Computed values

With r2SCAN+rVV10, we obtain for a C atom (bonded to 3 H and Al, and to Al of the surface) of intact adsorbed AlMe2Cl on AlN(0001) surface with three F atoms per four surface Al atoms (coverage 1.00 × 10¹⁴ cm⁻²) (remark: the slab has an unscreened polarization field; at best metastable, as a reacted form is lower; a bond of the surface opens) a C-H bond length (min) of 1.10 Å, a longest C–H bond length of 1.11 Å, a carbon–aluminum bond length of 2.00 Å, a C–Al(surf) bond length of 2.10 Å and a vertical position with respect to the top non-H surface atom prior to adsorption of 0.4 Å.